single Pt_Si defect 1.5 Å beneath the Si-terminated IrSi(011) surface, axes b < a < c by RPBE on rescaled rev-vdW-DF2 geometries (remark: the same calculation in rev-vdW-DF2 missed its lab check on pure metals; reference state: a whole plane shifted sideways, so it may depend on the slab's size) → segregation energy E_seg with respect to the same type of site at a depth of 4.5 Å (negative if this site is favoured) -0.48 eV
cubic GaSb (gallium(III) antimonide) [F4̄3m, No. 216], Bi on Sb's site at the intrinsic stacking fault on (111), charge 0 by HSE06 on r2SCAN geometries (remark: not checked against measurements) → E_seg at the site nearest the fault plane, negative for binding -0.004 eV, segregation energy at the lowest-energy site near the fault (negative = bound) -0.007 eV
cubic SiC (carborundum) [F4̄3m, No. 216], S on C's site at the coherent twin boundary on (111), a rotation twin, charge 0 by PBEsol on r2SCAN geometries (remark: not checked against measurements; the reference site may not be converged; the charge may not stay on the guest) → E_seg at the site nearest the fault plane, negative for binding 0.418 eV, segregation energy at the lowest-energy site near the fault (negative = bound) 0.163 eV
hexagonal Zr (zirconium) [P6₃/mmc, No. 194], Zn on Zr's site at the I2 stacking fault on (0001) by PBEsol on r2SCAN geometries (remark: not checked against measurements) → E_seg at the site nearest the fault plane, negative for binding -0.067 eV, segregation energy at the lowest-energy site near the fault (negative = bound) -0.096 eV
cubic RuAl (ruthenium monoaluminide) [Pm3̄m, No. 221], V on Ru's site at the antiphase boundary on (112), with a shift of 1/2[11-1], after sliding sideways from the ideal structure by RPBE on r2SCAN geometries (remark: not checked against measurements; the guest's magnetic state differs between sites) → E_seg at the site nearest the fault plane, negative for binding -1.159 eV
cubic ZnTe (zinc telluride) [F4̄3m, No. 216], Mn on Zn's site at the coherent twin boundary on (111), a rotation twin, charge 0 by HSE06 on r2SCAN geometries (remark: not checked against measurements) → E_seg at the site nearest the fault plane, negative for binding -0.011 eV
substitutional Ge at the Co site 0.9 Å below the Co/Si-terminated CoSi(100) surface, Ge relaxes off the site by RPBE on rescaled rev-vdW-DF2 geometries (remark: the same calculation in rev-vdW-DF2 missed its lab check on pure metals) → segregation energy E_seg with respect to the same type of site at a depth of 4.3 Å (negative if this site is favoured) -2.75 eV
cubic InAs (indium(III) arsenide) [F4̄3m, No. 216], Cd on In's site at the antiphase boundary on (110), after sliding sideways from the ideal structure, charge -1 by DFT (r2SCAN) (remark: not checked against measurements) → E_seg at the site nearest the fault plane, negative for binding 0.149 eV, segregation energy at the lowest-energy site near the fault (negative = bound) -0.062 eV
cubic Ru (ruthenium metal) [Fm3̄m, No. 225], Nb on Ru's site at the coherent twin boundary on (111) by DFT (r2SCAN) (remark: not checked against measurements) → E_seg at the site nearest the fault plane, negative for binding 0.064 eV, segregation energy at the lowest-energy site near the fault (negative = bound) -0.064 eV
cubic Al (aluminium) [Fm3̄m, No. 225], W on Al's site at the coherent twin boundary on (111) by r2SCAN (VASP) (remark: not checked against measurements; the reference site may not be converged) → E_seg at the site nearest the fault plane, negative for binding -0.066 eV
cubic BAs (boron monoarsenide) [F4̄3m, No. 216], P on As's site at the coherent twin boundary on (111), a rotation twin, charge 0 by r2SCAN (VASP) (remark: not checked against measurements) → E_seg at the site nearest the fault plane, negative for binding 0.038 eV, segregation energy at the lowest-energy site near the fault (negative = bound) -0.002 eV
cubic AlP (aluminium phosphide) [F4̄3m, No. 216], B on Al's site at the intrinsic stacking fault on (111), charge 0 by PBEsol on rescaled r2SCAN geometries (VASP) (remark: not checked against measurements) → E_seg at the site nearest the fault plane, negative for binding 0.022 eV, segregation energy at the lowest-energy site near the fault (negative = bound) -0.016 eV
substitutional W at the Si site 2.1 Å below the Sc-terminated ScSi(010) surface, axes c < a < b, W relaxes off the site by BEEF-vdW on rescaled rev-vdW-DF2 geometries (remark: the same calculation in rev-vdW-DF2 missed its lab check on pure metals; a host atom moved far off its site; reference state: run without spin, though it may be magnetic) → segregation energy E_seg with respect to the same type of site at a depth of 5.4 Å (negative if this site is favoured) -0.52 eV
cubic Ge (germanium) [Fd3̄m, No. 227], Hf on Ge's site at the coherent twin boundary on (111), charge 0 by HSE06 on r2SCAN geometries (VASP) (remark: not checked against measurements) → E_seg at the site nearest the fault plane, negative for binding -0.119 eV
cubic C (carbon) [Fd3̄m, No. 227], Tl on C's site at the coherent twin boundary on (111), charge -1 by DFT (r2SCAN) (remark: not checked against measurements) → E_seg at the site nearest the fault plane, negative for binding -0.637 eV
cubic GaAs (gallium(III) arsenide) [F4̄3m, No. 216], O on As's site at the intrinsic stacking fault on (111), charge +1 by r2SCAN (VASP) (remark: not checked against measurements; uncertain by about 0.005 eV from the potential step across the fault) → dopant segregation energy at the site closest to the fault plane, taken from the side of the polar fault with the lower dopant energy, negative values meaning segregation is favored -0.031 eV, minimum segregation energy over sites near the planar fault, for the side of the polar fault on which the defect has the lower energy, negative if bound to the fault -0.032 eV
GaN [P63mc], Zr on Ga's site at the I2 stacking fault on (0001), charge +1 by DFT (r2SCAN) (remark: not checked against measurements) → dopant segregation energy at the site closest to the fault plane, taken from the side of the polar fault with the lower dopant energy, negative values meaning segregation is favored 0.235 eV, minimum segregation energy over sites near the planar fault, for the side of the polar fault on which the defect has the lower energy, negative if bound to the fault 0.009 eV
hexagonal AlN (aluminium nitride) [P6₃mc, No. 186], Be on Al's site at the inversion domain boundary of the type IDB* on (10-10), charge -1 by HSE06 on r2SCAN geometries (remark: not checked against measurements) → E_seg at the site nearest the fault plane, negative for binding -0.156 eV
cubic Si (elemental silicon) [Fd3̄m, No. 227], Ti on Si's site at the intrinsic stacking fault on (111), charge 0 by PBEsol on rescaled r2SCAN geometries (VASP) (remark: not checked against measurements) → E_seg at the site nearest the fault plane, negative for binding -0.088 eV
hexagonal ZnO (zinc(II) oxide) [P6₃mc, No. 186], Ag on Zn's site at the inversion domain boundary of the type IDB* on (10-10), charge -1 by PBEsol on r2SCAN geometries (remark: not checked against measurements) → E_seg at the site nearest the fault plane, negative for binding -0.147 eV
orthorhombic TiSi₂ (titanium disilicide) [Fddd, No. 70], P on Si's site at the stacking fault on (001), with a shift of 1/4[110], axes b < a < c by DFT (r2SCAN) (remark: not checked against measurements) → E_seg at the site nearest the fault plane, negative for binding -0.059 eV
InN [P63mc], Be on In's site at the I1 stacking fault on (0001), charge -1 by DFT (r2SCAN) (remark: not checked against measurements) → dopant segregation energy at the site closest to the fault plane, taken from the side of the polar fault with the lower dopant energy, negative values meaning segregation is favored 0.109 eV, minimum segregation energy over sites near the planar fault, for the side of the polar fault on which the defect has the lower energy, negative if bound to the fault 0.002 eV
cubic GaP (gallium(III) phosphide) [F4̄3m, No. 216], Al on Ga's site at the antiphase boundary on (110), after sliding sideways from the ideal structure, charge 0 by r2SCAN (VASP) (remark: not checked against measurements) → E_seg at the site nearest the fault plane, negative for binding 0.329 eV, segregation energy at the lowest-energy site near the fault (negative = bound) 0.003 eV
cubic W (wolfram) [Im3̄m, No. 229], Os on W's site at the coherent twin boundary on (112) by DFT (r2SCAN) (remark: not checked against measurements) → E_seg at the site nearest the fault plane, negative for binding -0.458 eV, segregation energy at the lowest-energy site near the fault (negative = bound) -0.545 eV
Pt [Fm-3m], Al on Pt's site at the intrinsic stacking fault on (111) by DFT (r2SCAN) (remark: not checked against measurements) → E_seg at the site nearest the fault plane, negative for binding 0.023 eV, segregation energy at the lowest-energy site near the fault (negative = bound) -0.034 eV
cubic Nb (niobium metal) [Im3̄m, No. 229], Zn on Nb's site at the top of the slip by 1/2[1-11] on (110) by DFT (r2SCAN) (remark: not checked against measurements) → E_seg at the site nearest the fault plane, negative for binding -0.028 eV, Δγ per 1% of sites (dilute random solution estimate) 3.1 mJ/m²
Ti in place of one N atom in the top plane of the N-terminated ε-TaN(10-11) surface, Ti relaxes off the site by rev-vdW-DF2 (remark: this method missed its lab check on pure metals; magnetic, but relaxed without spin; reference state: metastable, as a structure with a displaced host atom lies over 1 eV lower) → segregation energy E_seg with respect to the same type of site at a depth of 4.8 Å (negative if this site is favoured) -5.74 eV
cubic Mo (molybdenum) [Im3̄m, No. 229], Ir on Mo's site at the top of the slip by 1/2[11-1] on (112) by DFT (r2SCAN) (remark: not checked against measurements) → E_seg at the site nearest the fault plane, negative for binding -0.920 eV
cubic CdTe (cadmium(II) telluride) [F4̄3m, No. 216], Sb on Te's site at the intrinsic stacking fault on (111), charge -1 by DFT (r2SCAN) (remark: not checked against measurements) → dopant segregation energy at the site closest to the fault plane, taken from the side of the polar fault with the lower dopant energy, negative values meaning segregation is favored 0.022 eV, minimum segregation energy over sites near the planar fault, for the side of the polar fault on which the defect has the lower energy, negative if bound to the fault 0.006 eV
cubic Ir (iridium) [Fm3̄m, No. 225], Pt on Ir's site at the coherent twin boundary on (111) by DFT (r2SCAN) (remark: not checked against measurements) → E_seg at the site nearest the fault plane, negative for binding -0.036 eV
cubic Au (gold) [Fm3̄m, No. 225], Bi on Au's site at the intrinsic stacking fault on (111) by r2SCAN (VASP) (remark: not checked against measurements) → E_seg at the site nearest the fault plane, negative for binding -0.123 eV
hexagonal CdS (cadmium(II) sulfide) [P6₃mc, No. 186], In on Cd's site at the I2 stacking fault on (0001), charge +1 by PBEsol on r2SCAN geometries (remark: not checked against measurements) → dopant segregation energy at the site closest to the fault plane, taken from the side of the polar fault with the lower dopant energy, negative values meaning segregation is favored 0.043 eV, minimum segregation energy over sites near the planar fault, for the side of the polar fault on which the defect has the lower energy, negative if bound to the fault 0.010 eV